Computed values

According to ωB97X-D3(BJ), the transition state for conversion of BClI2 and HI into BI3 and HCl by homogeneous vapor-phase protonolysis (reaction path with 2S+1 = 1) has an imaginary-mode wavenumber (magnitude) of 964 cm⁻¹ and a net charge of the first reactant fragment from Hirshfeld population analysis of -0.17 e.

According to r2SCAN, an O atom (bonded to 2 Ga and 1 Zn; 3.77 Å from the defect) at an O vacancy with one H 2.8 Å away (charge -1; as H on metal; the missing O was bonded to 2 Ga and 1 Zn; the metals nearest to the vacant site are Ga at 1.5 Å, Ga at 1.5 Å, Zn at 2.6 Å, Ga at 3.5 Å and Zn at 3.5 Å) in amorphous ternary oxide containing gallium and zinc in a mole ratio of 2 to 1 (remark: such values missed their lab check; a learned potential made the glass; metals trap two of the electrons) has a C_Q (e²qQ/h) of ¹⁷O of 5.19 MHz and an asymmetry parameter η of the electric field gradient tensor of 0.33.

According to ωB97M-V/SMD//B3LYP-D4, Si-Si oxidation in the Si(SiH3)(OH)2-SiH3 silicon cluster model by HOCl(aq) (+3 explicit H2O, 1 M etchant, 1-step oxidation) (remark: this method missed its lab check) has a Gibbs free energy of the reactant complex relative to the separated reactants at 25 °C of 22.1 kJ mol⁻¹, a Gibbs energy of the transition state relative to the separated reactants (2 Si-O bonds form, Si-Si breaks, O-Cl breaks and 2 H transfers, 25 °C) of 74.0 kJ/mol and a ΔG of the product complex vs. separated reactants (25 °C) of -464.3 kJ mol⁻¹.

At the LAK on r2SCAN geometries level, an O atom (bonded to 2 In and 2 Zn; 3.26 Å from the defect) at an O vacancy holding one H (charge -1; as H on metal; the missing O was bonded to 4 In; nearest metals In at 1.8 Å, In at 1.9 Å, In at 2.1 Å, In at 2.8 Å and Ga at 3.7 Å) in amorphous In-Ga-Zn-O (In:Ga:Zn = 5:1:3) (remark: such values missed their lab check; a learned potential made the glass; it may ionize in a larger cell; metals trap two of the electrons, and in HSE06 such forms are almost never as stable as charge +1) shows a C_Q (e²qQ/h) of ¹⁷O of 2.46 MHz.

According to PBEsol ΔSCF on r2SCAN+rVV10 geometries, a C atom (in CH3; bonded to 3 H, and to In of the surface) of the adsorbed product of the step InMe3 → InMe2* + Me* on pristine InP (110) facet (adsorption density 0.68 nm⁻²) (remark: not checked against measurements; the product may have lower forms) has a C 1s core-electron binding energy shift (ΔCEBE) from C attached to 3 H and one In in gaseous Me3In of -1.53 eV.

According to r2SCAN, a Zn atom (bonded to 4 O; 3.94 Å from the defect) at an O vacancy holding one H (charge +1; as H on metal; the missing O was bonded to 1 In and 3 Zn; nearest metals In at 1.8 Å, Zn at 2.1 Å, Zn at 2.3 Å, Zn at 3.1 Å and Zn at 3.3 Å) in amorphous ternary oxide containing indium and zinc in a mole ratio of 1 to 1 (remark: not checked against measurements; a learned potential made the glass; includes a lasting rearrangement of the glass; without the cell's charged background, about 0.2 eV higher per unit of positive charge; with the core hole its sign may differ) has an initial-state chemical shift of the Zn 1s binding energy from its mean in the defect-free film of -0.07 eV and an initial-state contribution to the Zn 1s binding energy shift, referenced to the same atom with no defect present of 0.07 eV.

At the r2SCAN on HSE06 geometries level, Mg_Ga-Mg_Ga in beta-Ga2O3 (space group #12) (charge 0, spin 1, on the Ga site with 4 O at a mean 1.84 Å and the Ga site with 6 O at a mean 2.00 Å, about C1 symmetry, nucleus: Mg with 6 O at 2.01 to 2.13 Å, part of the defect, 2.08 Å from the atom with the most spin) (remark: the isotropic part lacks core polarization) shows an isotropic hyperfine constant a(²⁵Mg) of 1.13 MHz and an axial component b of the ²⁵Mg hyperfine tensor (A∥ = A_iso + 2b) of -0.10 MHz.

At the rev-vdW-DF2 level, the reaction CO* → C* + O* on Al-terminated Ni2Al3(10-11) (remark: not checked against measurements) shows a reaction energy relative to isolated adsorbed species, without coadsorbate interactions of -2.45 eV.

According to LC-ωPBE-D3(BJ)/SMD//B3LYP-D4, the Si–H bond-breaking reaction of silicon with HF in aqueous media (cluster model: Si(SiH3)3–H) (no explicit water beyond the model, etchant concentration 1 mol·L⁻¹, direct mechanism, no adduct formed) (remark: this method missed its lab check) has a maximum Gibbs energy rise from the reactants or any minimum to a later transition state at 25 °C of 179.1 kJ mol⁻¹ and a log10 of the per-bond transition state theory rate in s⁻¹ at 25 °C in 1 M etchant of -18.6.

At the r2SCAN+rVV10 level, the point defect Sr_Sb in rhombohedral Sb2Te3 (space group #166) shows a net atomic charge of Sr from Bader analysis, defect charge state -1 of 1.42 e.

At the r2SCAN+rVV10 level, an unsupported 6-cation-layer (010) slab cleaved from ferroelectric o-Hf0.5Zr0.5O2 (Pca21) (alternating hafnium and zirconium planes, polar along c, strained +3% in both in-plane directions, both faces bare) (remark: not checked against measurements; it may have no barrier to the lower form; only metastable) shows a surface energy σ (mean of both faces, relative to the equally strained crystal) of 2.03 J m⁻², a ΔE vs. unstrained bulk m-phase (P21/c) of 704.4 meV per cation, a ΔE above the lowest-energy configuration found for the same film of 63 meV per cation and a size of the vacuum-level shift from one face to the other of 0.00 eV.

According to ωB97M-V/SMD//B3LYP-D4, the first transition state in the aqueous cleavage of the Si-N bond of Si(CH3)3-NHSiH3 (a cluster model of SiCN) by F⁻ with NH4⁺ (3 further explicit waters, etchant at 1 mol/L, its parts already together, associative path; at this point: Si-F forms) has a Si–N(leaving group) Wiberg bond index of 0.53, a q_IAO(central Si) of 1.48 e, an IAO charge q(N) of the leaving atom of -0.95 e and a Wiberg bond index (WBI) for the incipient Si–F bond of 0.12.

According to CCSD(T)//ωB97X-D3(BJ), gaseous TaCl5(OH2) (name: aquapentachlorotantalum) (remark: not checked against measurements) has an IE_v of 10.71 eV, an AIE of 9.89 eV, a vertical electron affinity EA_v of 2.07 eV, an AEA of 2.42 eV and an anion vertical electron detachment energy (VEDE) of 2.76 eV.

According to PBEsol, the band of the O-H stretch of weakly hydrogen-bonded OH bonded to Si and Zn (one mode per cell) at the reacting site before the step Zn-O-H* + Hf(NMe2)4 → Zn-O-Hf(NMe2)3* + HNMe2 (earlier: ZnMe2 binds at O-H and loses Me as CH4, then H2O replaces the grafted group's Me with OH, releasing CH4) on OH-terminated α-cristobalite SiO2(101) with 4.9 single Si-OH groups per nm² (cell covering 1.6 square nanometres) has an avg. bond length (stretching bonds) of 0.985 Å.

At the r2SCAN+rVV10 level, the band of the Hf-O stretch of O bonded to two Al and Hf (mixed with the Al-O stretch of O bonded to two Al and Hf; one mode per cell) at the reacting site after the step O-HfCl3* + H2O → O-HfCl2(OH)* + HCl (earlier: HfCl4 binds at O-H and loses Cl as HCl) on hydroxylated α-Al2O3(0001) surface with 15.3 bridging OH groups per nm² (cell covering 1.4 square nanometres) (remark: not checked against measurements; the product may have lower forms) shows a per-cell infrared absorption intensity for light polarized normal to the surface of 100 km/mol.

At the r2SCAN level, Re_W-H_i in 2H-WSe2 (space group #194) (2H polytype, at the measured lattice, charge +1, C2v symmetry, local vibrational mode: the 2nd highest of 3) shows a harmonic frequency shift on replacing the defect's hydrogen with deuterium of -329.8 cm⁻¹ and a harmonic frequency ratio r = ω(H)/ω(D) for deuterium substitution of the defect's hydrogen of 1.409.

At the ωB97M-V//r2SCAN+rVV10 level, Mo(CO)6 on Ge(100)-(2×1) where every dimer carries one OH on one atom and one H on the other, the OH always on the same side of the row (molecularly adsorbed at 0.78 per nm²) (remark: not checked against measurements) shows an Ead (negative values indicate attraction to the surface) of -0.66 eV.

According to HSE06 ΔSCF, an O atom (bonded to 1 Si at 1.64 Å, 1 Hf at 2.15 Å and 1 Zr at 2.21 Å; 3.0 Å from the defect's centre; 0.1 Å into the orthorhombic Hf0.5Zr0.5O2 from the interface) at an O vacancy with added F (charge +1; 0.7 Å into the orthorhombic Hf0.5Zr0.5O2 from the interface) in a stack of interface model of orthorhombic Hf0.5Zr0.5O2(100) on a-SiO2 (remark: atoms' shifts narrowly missed their lab check; one small model of the interface; the alloy is an ordered stand-in) has a chemical shift of the O 1s line relative to its mean in defect-free orthorhombic Hf0.5Zr0.5O2 of 0.84 eV.

According to r2SCAN, Mo migration by the vacancy mechanism in NbB2 (space group P6/mmm) (on Nb's site, paired with a vacancy of Nb) (remark: this method missed its lab check; the ideal crystal is unstable in this method) has an activation energy of diffusion at a fixed vacancy concentration of 5.50 eV.

According to LAK on r2SCAN geometries, an O atom (bonded to 2 In and 1 Ga; 2.91 Å from the defect) at an O vacancy holding one H (charge +1; as H on metal; the missing O was bonded to 1 In and 2 Ga; nearest metals Ga at 1.9 Å, Ga at 1.9 Å, In at 2.4 Å, In at 3.4 Å and Ga at 3.5 Å) in amorphous ternary oxide containing indium and gallium in a mole ratio of 1 to 1 (remark: such values missed their lab check; a learned potential made the glass) has a C_Q (e²qQ/h) of ¹⁷O of 4.85 MHz.

At the r2SCAN+rVV10 level, a loss peak (mostly the antisymmetric C-H stretch of CH3 bonded to Sn) in the infrared difference spectrum (after less before, reacting groups only, field normal to the surface, 20 cm-1 line width) of the step O-SnMe3* + H2O → O-SnMe2(OH)* + CH4 (earlier: SnMe4 binds at O-H and loses Me as CH4) on amorphous InGaZnO4 with 6.9 OH/nm² (cell covering 1.2 square nanometres) (remark: such values missed their lab check in r2SCAN+rVV10; one small patch, and a learned potential made the glass; the product may have lower forms) shows a harmonic normal-mode frequency of 3118 cm⁻¹.

At the r2SCAN level, a Ga atom (bonded to 4 O; 2.85 Å from the defect) at interstitial H (charge -1; as a hydroxyl; nearest metals In at 2.6 Å, Ga at 2.6 Å, In at 2.6 Å, In at 2.6 Å and Ga at 2.9 Å) in amorphous In-Ga-Zn-O (In:Ga:Zn = 3:2:1) (remark: not checked against measurements; a learned potential made the glass; it may ionize in a larger cell; metals trap two of the electrons, and in HSE06 such forms are almost never as stable as charge +1; without the cell's charged background, about 0.2 eV higher per unit of positive charge; with the core hole its sign may differ) shows an initial-state chemical shift of the Ga 1s binding energy from its mean in the defect-free film of 0.20 eV and an initial-state contribution to the Ga 1s binding energy shift, referenced to the same atom with no defect present of 0.06 eV.

According to r2SCAN+rVV10, a surface F atom (bonded to Hf; 0.5 Å below the adsorbate-free surface's top heavy atom) beside intact adsorbed HF on fluorinated monoclinic HfO2(-111) surface (18.3 F/nm²) (adsorption density 0.76 nm⁻²) (remark: the surface is metastable, as it has a lower form; a bond of the surface opens) has an internuclear distance of the fluorine-hafnium bond of 1.92 Å.

According to r2SCAN, a Si dangling bond (backed by two O and one Si) with added Br near the interface of SiO2 on Si0.75Ge0.25(110) strained to Si (1.4 Å into the amorphous SiO2 from interface 1) (remark: one site in one model; shallow levels aren't counted; a lower structure may be missing) has a lowest-energy charge state over the entire Si0.75Ge0.25 bandgap of 0.00 e.